Simulation summary

Task: estimate the LDA result for a neutral I-on-Hg antisite in KHgC2N2I in Cmcm (28-atom cell, from the pure elements) (remark: doubtful: it includes the strain energy of another functional's geometry).
Answer: formation energy 1.46 eV

Task: estimate the r2SCAN+rVV10 result for the (100) surface plane of tetragonal FeCo4 in I4/m (9.4 Å thick film).
Answer: density of states within about 0.2 eV of the Fermi level 0.792 states/eV per atom, spin polarisation near the Fermi level -67.77 % and largest spin moment on one atom 3.150 μB

Task: estimate the optPBE-vdW result for the (110) surface of MnAu2Ga in Fm-3m (6.7 Å film).
Answer: magnetic moment 1.04 μB/atom

Task: estimate the r²SCAN result for the (100) surface plane of monoclinic Au2Ag3Zn6 in C2/m (18.7 Å thick film).
Answer: density of states within about 0.2 eV of the Fermi level 0.275 states/eV per atom